With r2SCAN+rVV10, we obtain for one Kr atom in amorphous SiO2 with one OH group to six Si (modelled as Si36O75H6) (at one cell's bottleneck, centred 0.87 Å from the nearest atom of the undisturbed glass, closest contact Kr to H 2.74 Å, at the transition state) (remark: the glass is a bond-switching model) a net Bader charge of the krypton atom of 0.02 e, a Δr_max of the host atoms of 3.18 angstrom and a strain energy E_strain of the host glass of 0.87 eV.
With optB88-vdW//r2SCAN+rVV10, we obtain for the reaction RuCpEt(CO)2 → Ru(C5H5)Et(CO)* + CO (RuCpEt(CO)2 = dicarbonyl(cyclopentadienyl)(ethyl)ruthenium) at a full inhibitor layer of acetic acid (bound by AcOH + NH2* → C2H3O2* + NH3; 4.3 per nm²), less one molecule per cell, on amorphous Si₃N₄, surface groups: 4.3 NH₂/nm² + 4.3 NH/nm² (simulation cell cross-section 1.16 nm²) (remark: not checked against measurements; an unconfirmed saddle; its edge-sharing tetrahedra may be unusually reactive; one patch of a glass that a learned potential made; the slab has a lower form) an apparent activation energy relative to the separated reactants of 1.28 eV, an E_TS − E_IS, with the adsorbed state as initial state (IS) of 2.30 eV and a TS energy on the inhibited surface relative to that on the uninhibited surface, each at its best site of 0.10 eV.
Calculations on perovskite CaTiO₃ with 1 Ti substituting for Ca and 1 Ca vacancy per 8 formula units (lowest arrangement found, stress-free, space group Pmm2, pseudocubic axes a ≤ b ≤ c) with PBEsol on r2SCAN+rVV10 geometries (remark: not checked against measurements) yield an avg. Ca Born effective charge (BEC, aa component) of 2.36 e, a mean Born effective charge Z*_bb of Ca of 2.52 e, a mean Born effective charge Z*_cc of Ca of 2.66 e, an avg. Ti Born effective charge (BEC, aa component) of 6.57 e, a mean Born effective charge Z*_bb of Ti of 6.36 e and a mean Born effective charge Z*_cc of Ti of 5.23 e.
Calculations on the reaction Co(iPr-amd)2* → Co(CH3CH(CH3)NC(CH3)NC(CH3)CH3)(iPr-amd)* + H* on Co/Si-terminated CoSi(100) (iPr-amd: N,N'-diisopropylacetamidinate) with harmonic transition-state theory on optB88-vdW//rev-vdW-DF2 (remark: the same calculation in rev-vdW-DF2 missed its lab check on barriers) yield a log10 of the reverse rate constant in s⁻¹ at 300 °C, per site at unit coverages of 10.2 and a log10 of the reactive sticking coefficient at 300 °C of 0.0.
Calculations on tBuOH adsorbed on amorphous SiO2 with 4.1 OH per nm² (undissociated, 0.69 molecules/nm²) with r2SCAN+rVV10 (remark: one small patch, and a learned potential made the glass; the surface is metastable, as it has a lower form) yield a substrate deformation energy E_def,sub of 0.24 eV, an E(adsorbate in adsorbed geometry) − E(relaxed free adsorbate) of 0.03 eV, an adsorbate-surface interaction energy E_int at the adsorbed geometry of -1.43 eV and an E_c^nl contribution to E_ads of -0.32 eV.
With transition-state theory on rev-vdW-DF2//r2SCAN+rVV10, we obtain for the ligand transfer F* + SiBr4 → Br* + SiFBr3, which hands Br to a top La atom (originally bonded to 9 F) on LaF3(0001) (1.33 nm² cell) (remark: r2SCAN+rVV10 missed its lab check on barriers) a common logarithm of the reaction frequency per free site in s⁻¹ at 150 °C, gas supplied at 1 Torr of 1.0, a common logarithm of the reaction frequency per free site in s⁻¹ at 250 °C, gas supplied at 1 Torr of 0.9, a common logarithm of the reaction frequency per free site in s⁻¹ at 350 °C, gas supplied at 1 Torr of 0.9, a log10 of the rate constant (s⁻¹) from the adsorbed state at 150 °C of 7.5, a log10 of the rate constant (s⁻¹) from the adsorbed state at 250 °C of 8.4 and a log10 of the rate constant (s⁻¹) from the adsorbed state at 350 °C of 9.1.
With HSE06, we obtain for Mn incorporated on the La sublattice (Mn_La) in hexagonal lanthanum oxide (global-minimum configuration found for each charge state) (remark: the supercell may bias an open shell's anisotropy; not checked against measurements) a ΔE_f (q = 0) at a hydrostatic volume change ΔV/V_0 = -1.5% of -52 meV, a ΔE_f (q = 0) at a hydrostatic volume change ΔV/V_0 = +1.5% of 33 meV, a change in defect formation energy at -2% biaxial strain in the (001) plane for charge state 0 of -52 meV, a change in defect formation energy at +2% biaxial strain in the (001) plane for charge state 0 of -86 meV, a change in defect formation energy at -1% strain under uniaxial stress along [100] for charge state 0, most favorable orientation of -23 meV and a change in defect formation energy at +1% strain under uniaxial stress along [100] for charge state 0, most favorable orientation of -46 meV.
Calculations on the reaction TaCp(CO)4(g) + 3/2 [AlI3]2(g) + 5 H2(g) → Al3Ta(s) + CpH(g) + 4 CO(g) + 9 HI(g) with ωB97M-V with measured sublimation enthalpies and rev-vdW-DF2's formation energy of the solid (remark: this method missed its lab check) yield a heat of reaction at 298 K (ΔH) of 10.80 eV.
Calculations on an O atom (bonded to H and C, and to W of the surface; donating an H bond to O) of intact adsorbed hexafluoroacetylacetone (enol) on bare W(110) surface (surface coverage 0.88 nm⁻²) with r2SCAN ΔSCF on r2SCAN+rVV10 geometries (remark: its lab check passed, but had no case like this) yield an O 1s core-level binding energy relative to E_F (calibrated against one experimental peak) of 532.81 eV.
With B2GP-PLYP-D3(BJ)//ωB97X-D3(BJ), we obtain for the gas-phase dissociative electron attachment e⁻ + Mg(OMe)2 → Mg(OMe)⁻ + OCH3 (remark: not checked against measurements) a 0 K thermochemical limit for the reaction of 2.95 eV.
With PBE0-D3(BJ)/SMD//B3LYP-D4, we obtain for the aqueous cleavage of the Si-O bond of SiF3-OAs(OH)2 (a cluster model of arsenic-doped oxide) by water (helped by H3PO4) (associative pathway, 3 additional explicit waters, etchant concentration 1 mol/L) (remark: this method missed its lab check) a ΔG_RC relative to isolated reactants (T = 25 °C) of 16.8 kJ mol⁻¹, a ΔG_TS1 relative to the sum of the isolated reactants (Si–O bond making, T = 25 °C) of 24.3 kJ mol⁻¹, a relative free energy ΔG of the adduct IM1 at 25 °C (separated reactants taken as zero) of 12.9 kJ mol⁻¹, a relative Gibbs energy of TS2 (hydrogen transfer, 25 °C, separated reactants as zero) of 29.0 kJ mol⁻¹, a Gibbs free energy of the second intermediate (adduct) relative to the separated reactants at 25 °C of 7.9 kJ mol⁻¹ and a free energy of the H-transfer transition state TS3 relative to the isolated reactants at 25 °C of 26.0 kJ mol⁻¹.
Calculations on MgCp2 adsorbed on bare Co(0001) (undissociated, 1.19 molecules/nm²) with rev-vdW-DF2 (remark: partly dissociated, with a bond stretched by over 18%; at best metastable, as a reacted form is lower in r2SCAN+rVV10) yield a shortest Mg(adsorbate)-Co(surface) bond length of 2.55 angstrom.
Calculations on Cu incorporated on the N sublattice (Cu_N) in ditantalum nitride (P-31m, no. 162) (lowest-energy inequivalent site, rich limits bounded by the elemental phases or spontaneous vacancy formation, competing compounds not considered) with RPBE on r2SCAN geometries (remark: not checked against measurements) yield a solution energy of Cu under Ta-rich conditions, relative to bulk Cu of 3.27 eV and a solution energy of Cu under N-rich conditions, relative to bulk Cu of 5.62 eV.
With one-shot HSE06 on r2SCAN+rVV10 orbitals and geometries, we obtain for a substrate-free HfO₂ film with a thickness of 6 cation layers, cut parallel to the (100) plane of the polar Pca21 crystal (polar axis c, 1×2 cell, bare, doped with 1 Si for Hf per 51 Å² cell, dopants in the outermost cation layer) (remark: the same calculation in r2SCAN+rVV10 missed its lab check; the doped film is only metastable; includes the doped film's leaving its phase with the dopants in the middle) a segregation energy relative to the film center (negative = favorable) of -0.268 eV per Si.
With HSE06 on r2SCAN geometries, we obtain for a Zn atom (bonded to 4 O; 3.26 Å from the defect) at an O vacancy (charge +2; the missing O was bonded to 1 Ga and 3 Zn; nearest metals Ga at 2.1 Å, Zn at 2.2 Å, Zn at 2.3 Å, Zn at 2.7 Å and Zn at 3.2 Å) in amorphous oxide with a metal composition of In:Ga:Zn = 2:1:2 (remark: such values missed their lab check; a learned potential made the glass; includes a lasting rearrangement of the glass) a ⁶⁷Zn C_Q of 24.0 MHz.
Calculations on the gas-phase dissociative electron attachment e⁻ + ZrCl4(PMe3) → ZrCl4⁻ + PMe3 with r2SCAN-D4//ωB97X-D3(BJ) (remark: not checked against measurements) yield a 0 K thermochemical limit for the reaction of -0.51 eV.
With rev-vdW-DF2//r2SCAN+rVV10, we obtain for tetrakis(ethylmethylamido)hafnium adsorbed on a full inhibitor layer of butylphosphonic acid (bound by BuPO3H2 → PC4H10O3* + ½ H2; 5.4 per nm²), less one molecule per cell, on bare Cu(111) (1.48 nm² cell) (remark: not checked against measurements; the reference layer relaxed to a lower form) an adsorption energy for molecular (undissociated) adsorption, negative if favorable of -0.54 eV.
Calculations on calcium-doped HfO₂ in the polar Pca2_1 phase, Ca on 3.12% of cation sites with compensating V_O on 1.56% of O sites (0% biaxial strain relative to the polar phase's (001) plane, lowest-energy orientation for this phase, one Hf₃₁CaO₆₃ SQS cell) with r2SCAN+rVV10 yield a volume per cation site of 33.28 Å3 and a mean of the two in-plane normal stresses (positive in tension) of 0.0 GPa.
Calculations on *AlHI → *AlH + *I on theta-CuAl₂(001) (Al-terminated) with optB88-vdW//rev-vdW-DF2 (remark: the same calculation in rev-vdW-DF2 missed its lab check) yield a forward barrier E_a,fwd, referenced to the adsorbed reactant of 0.15 eV.
With harmonic transition-state theory on r2SCAN+rVV10//rev-vdW-DF2, we obtain for the reaction MoOI4* → MoOI3* + I* on Si-terminated tetragonal MoSi2(112) (remark: the same calculation in rev-vdW-DF2 missed its lab check on barriers) a log10 of the reverse rate constant in s⁻¹ at 300 °C, per site at unit coverages of -0.8 and a log10 of the reactive sticking coefficient at 300 °C of 0.0.
With LAK with a full core hole on r2SCAN geometries, we obtain for an O atom (of a hydroxyl; neighbours Zn at 2.03 Å (which has 4 O), In at 2.14 Å (6 O), In at 2.44 Å (6 O); H at 0.973 Å; 0.97 Å from the defect) at interstitial H (charge +1; as a hydroxyl; nearest metals Zn at 2.4 Å, In at 2.6 Å, In at 2.6 Å, Ga at 2.9 Å and Ga at 3.0 Å) in amorphous oxide with a metal composition of In:Ga:Zn = 1:2:1 (remark: such values missed their lab check; a learned potential made the glass) an O K-edge onset energy relative to that of the same atom in the defect-free cell of 1.61 eV and a shift in the center of gravity of the O K-edge absorption relative to the same atom without the defect of 0.76 eV.
With HSE06 (partly with r2SCAN force constants) + T-matrix and Boltzmann transport, we obtain for Ge incorporated on the C sublattice (Ge_C) in 4H-silicon carbide (4H, hex. C site, net charge +1, 1 unpaired spin, 1E+20 defects/cc, excl. free-carrier scattering, orientation avg.) (remark: the same calculation in r2SCAN missed its lab check on dopants that give free carriers; the defect's scattering is probably a little low; leaves out scattering by the defect's spin or reorientation; rough, as its electronic state depends on the k-points; the force constants are rough) a lattice thermal conductivity κ_L at 300 K for a boundary mean free path of 20 nm of 22.9 W m-1 K-1, a lattice thermal conductivity κ_L at 300 K for a boundary mean free path of 100 nm of 43.7 W m-1 K-1 and a lattice thermal conductivity κ_L at 300 K for a boundary mean free path of 1000 nm of 68.9 W m-1 K-1.
Calculations on isolated Sb atom on free-standing monolayer h-BN with a four-atom hole (one N and its 3 neighbours) passivated by one H on each of its 6 rim atoms with HSE06+rVV10 on r2SCAN+rVV10 geometries (remark: not checked against measurements; assumes that the spin changes freely) yield an activation energy for penetration of the sheet from the site where it lands of 2.50 eV.
With ωB97M-V/SMD//B3LYP-D4, we obtain for the first transition state in the aqueous cleavage of the Si-Si bond of Si(SiH3)(OH)2-SiH3 (a cluster model of silicon) by water (3 further explicit waters, in pure water, direct path with no adduct; at this point: Si-O forms, Si-Si breaks and H transfer) a Si-Si WBO (bond to leaving group) of 0.29, an IAO partial charge of the central Si of 1.41 e, an IAO charge on the leaving Si of -0.20 e and a Wiberg bond index (WBI) for the incipient Si–O bond of 0.62.